{"compound": "atomic Cl adsorbed on chlorinated rutile TiO2(110), with 2.6 terminal Cl and 2.6 bridging Cl per nm²", "system": "adsorbate loading of 0.87 per nm²", "method": "r2SCAN+rVV10", "remark": "not checked against measurements; depends on the slab's thickness; a bond of the surface opens", "adsorption energy, negative when adsorption is favourable [eV]": -1.34, "adsorption energy referenced to half a gas-phase Cl2 molecule [eV]": -0.03}
{"compound": "AlBr2I adsorbed on Al-terminated Al3Ta(110)", "method": "rev-vdW-DF2", "remark": "this method missed its lab check", "surface binding energy of the adsorbate, Eb (negative if bound) [eV]": -2.53, "formation energy taking Al(s), HBr(g), HI(g) and H2(g) as the reference states [eV]": -5.43}
{"compound": "C2H4 adsorbate on Ir(111)", "method": "RPBE//rev-vdW-DF2", "remark": "the same calculation in rev-vdW-DF2 missed its lab check", "surface binding energy of the adsorbate, Eb (negative if bound) [eV]": -0.61, "formation energy relative to CH4(g) and H2(g) [eV]": 1.82}
{"compound": "clean monoclinic HfO2(-111) substrate after CH4 adsorption", "system": "molecular adsorbate, areal density 0.76 nm⁻²", "method": "rev-vdW-DF2//r2SCAN+rVV10", "adsorption energy, negative when adsorption is favourable [eV]": -0.22}
{"compound": "CH2F2 on unpassivated, bare Rh(111)", "system": "molecular adsorbate, areal density 1.01 nm⁻²", "method": "vdW-DF2", "remark": "the same calculation in r2SCAN+rVV10 missed its lab check", "adsorption energy, negative when adsorption is favourable [eV]": -0.23}
{"compound": "MeOH adsorbed on a free monolayer of MoS2", "system": "molecular adsorbate, areal density 0.72 nm⁻²", "method": "r2SCAN+rVV10", "remark": "not checked against measurements", "adsorption energy, negative when adsorption is favourable [eV]": -0.24}
{"compound": "TiCl4 on an amorphous Al2O3 film surface with [OH] = 7.2 nm⁻²", "system": "molecular adsorbate, areal density 0.90 nm⁻²", "method": "RPA@PBEsol//r2SCAN+rVV10", "remark": "not checked against measurements; one small patch, and a learned potential made the glass; the surface is metastable, as it has a lower form", "adsorption energy, negative when adsorption is favourable [eV]": -1.20}
{"compound": "CO2 adsorbed on Si(100)-(2×1), with one Cl on each dimer atom", "system": "coverage 0.85 per nm², intact", "method": "HSE06-D3//r2SCAN+rVV10", "remark": "not checked against measurements", "adsorption energy, negative when adsorption is favourable [eV]": -0.15}
{"compound": "NH3 adsorbed on amorphous Si3N4 with 4.3 F and 4.3 NH per nm²", "system": "coverage 0.86 per nm², intact", "method": "RPA@PBEsol//r2SCAN+rVV10", "remark": "not checked against measurements; one small patch, and a learned potential made the glass; the surface is metastable, as it has a lower form", "adsorption energy, negative when adsorption is favourable [eV]": -0.67}
{"compound": "N2 bound to the Si-terminated (210) face of HfSi (unit cell with b < c < a)", "method": "optB88-vdW//rev-vdW-DF2", "remark": "the same calculation in rev-vdW-DF2 missed its lab check", "surface binding energy of the adsorbate, Eb (negative if bound) [eV]": -0.75, "formation energy relative to NH3(g) and H2(g) [eV]": 0.80}
{"compound": "atomic iodine adsorbed on RhAl(110) exposing both Al and Rh atoms", "method": "r2SCAN+rVV10//rev-vdW-DF2", "remark": "the same calculation in rev-vdW-DF2 missed its lab check", "surface binding energy of the adsorbate, Eb (negative if bound) [eV]": -3.28, "formation energy relative to HI(g) and H2(g) [eV]": -2.19}
{"compound": "SiHF3 adsorbate on W(110)", "method": "r2SCAN+rVV10//rev-vdW-DF2", "remark": "the same calculation in rev-vdW-DF2 missed its lab check; some starts fell apart, so it may be short-lived", "surface binding energy of the adsorbate, Eb (negative if bound) [eV]": -0.33, "formation energy E_f with respect to gaseous HF, SiH4 and H2 [eV]": -4.48}
{"compound": "CH3CH2OH adsorbed on the Ru(0001) surface with 1.9 preadsorbed EtCp ligands per nm²", "system": "1.59 nm² surface supercell", "method": "RPBE//rev-vdW-DF2", "remark": "the same calculation in rev-vdW-DF2 missed its lab check on clean surfaces", "surface binding energy of the adsorbate, Eb (negative if bound) [eV]": 0.59}
{"compound": "H2 adsorbed on Si-terminated Mo3Si(110)", "method": "r2SCAN+rVV10//rev-vdW-DF2", "remark": "the same calculation in rev-vdW-DF2 missed its lab check", "surface binding energy of the adsorbate, Eb (negative if bound) [eV]": -0.45}
{"compound": "SiO adsorbate on Mo(321)", "method": "optB88-vdW//rev-vdW-DF2", "remark": "the same calculation in rev-vdW-DF2 missed its lab check", "surface binding energy of the adsorbate, Eb (negative if bound) [eV]": -4.32, "formation energy E_f with respect to gaseous H2O, SiH4 and H2 [eV]": -3.09}
{"compound": "Sn(NMe2)4 adsorbed on amorphous SiO2 with 4.1 Si-CH3 per nm²", "system": "molecular adsorbate, areal density 0.69 nm⁻²", "method": "ωB97M-V//r2SCAN+rVV10", "remark": "not checked against measurements; one small patch, and a learned potential made the glass", "adsorption energy, negative when adsorption is favourable [eV]": -0.88}
{"compound": "atomic Cl adsorbed on diamond(111), with one H on each top C atom", "system": "coverage 1.14 per nm²", "method": "RPBE-D3//r2SCAN+rVV10", "remark": "not checked against measurements; the gap nearly closes, so it's sensitive to the cell and method", "adsorption energy, negative when adsorption is favourable [eV]": -1.33, "adsorption energy referenced to half a gas-phase Cl2 molecule [eV]": -0.03}
{"compound": "PhSH adsorbed on bare RuO2(110)", "system": "molecular adsorbate, areal density 0.85 nm⁻²", "method": "vdW-DF2", "remark": "the same calculation in r2SCAN+rVV10 missed its lab check; at best metastable, as a reacted form is lower in r2SCAN+rVV10", "adsorption energy, negative when adsorption is favourable [eV]": -1.79}
{"compound": "PH3 on unpassivated In0.5Ga0.5As(110)", "system": "molecular adsorbate, areal density 0.69 nm⁻²", "method": "rev-vdW-DF2//r2SCAN+rVV10", "remark": "the same calculation in r2SCAN+rVV10 missed its lab check; the alloy is an ordered stand-in", "adsorption energy, negative when adsorption is favourable [eV]": -0.63}
{"compound": "atomic Br adsorbed on Si-terminated C54-TiSi2(111) precovered with 18.4 Si per nm²", "system": "1.36 nm² cell", "method": "rev-vdW-DF2", "remark": "this method missed its lab check on clean surfaces; the surface itself rearranges; the layer rearranges into a lower form than its reference; an adsorbed state may be short-lived; the layer is metastable", "surface binding energy of the adsorbate, Eb (negative if bound) [eV]": -3.55, "E_ads − E_ads(clean surface), positive if weaker [eV]": -0.69}
{"compound": "HfCl4 on AlN(10-10) where each outermost Al holds one OH and each outermost N holds one H", "system": "molecular adsorbate, areal density 1.08 nm⁻²", "method": "RPBE-D3//r2SCAN+rVV10", "remark": "not checked against measurements; the surface is metastable, as it has a lower form", "adsorption energy, negative when adsorption is favourable [eV]": -1.94}
{"compound": "cyclo-C(CH2CH3)CH2CH2CH2CH adsorption structure on CoAl(110) with Al/Co surface termination", "method": "rev-vdW-DF2", "remark": "this method missed its lab check", "surface binding energy of the adsorbate, Eb (negative if bound) [eV]": -1.12, "formation energy relative to CH4(g) and H2(g) [eV]": 4.76}
{"compound": "cyclo[CH2CH2CH2CH2CH2CH2] on Ru/Si-terminated RuSi(110) in the CsCl structure type", "method": "optB88-vdW//rev-vdW-DF2", "remark": "the same calculation in rev-vdW-DF2 missed its lab check", "surface binding energy of the adsorbate, Eb (negative if bound) [eV]": -0.64, "formation energy relative to CH4(g) and H2(g) [eV]": 3.19}
{"compound": "HNMe2 adsorbed on GaN(0001), with OH on three in four of the top Ga atoms and H2O on the rest", "system": "molecular adsorbate, areal density 0.95 nm⁻²", "method": "HSE06-D3//r2SCAN+rVV10", "remark": "not checked against measurements; the slab has an unscreened polarization field; the surface is metastable, as it has a lower form; at best metastable, as a reacted form is lower in r2SCAN+rVV10", "adsorption energy, negative when adsorption is favourable [eV]": -0.71}